Computed values

With LDA, we obtain for Cu6GeZn (space group P-6m2) (+0.8% biaxial strain in the (0001) plane) a calculated band-gap energy of 0.00 eV.

With AM05, we obtain for Mg3O8Sn2Zn (space group R-3m) a ΔH_f of -2.02 eV per atom.

Calculations on Mo3W (space group R-3m) (+2.4% uniaxial strain along [1-100]) with PBE yield an average transverse strain of -0.726 %.

Calculations on C4GeSi6Sn (space group P1) with r2SCAN yield a DOS within ~0.4 eV of E_F of 0.188 states/eV per atom.

With PBE+U, we obtain for BaCsO3V (space group Cmce) a largest single-site spin moment (m_max) of 1.810 μ_B.

Calculations on Ge3S2Se (space group Immm) with PBEsol yield a ΔH_f of -0.25 eV per atom.

With rigid-ion Morse (force field), we obtain for MgO3Zn2 (space group Cm) (-2% uniaxial strain along [010]) a total energy per atom referenced to zero strain of 1.507 meV atom⁻¹ and a stress along the uniaxial loading direction (positive for tension) of -2.080 GPa.

With PBEsol, we obtain for Co4FePt3 (space group I4/mmm) (+3% biaxial strain in the (001) plane) a perpendicular strain ε_⊥ along the (001) normal of -3.646 %.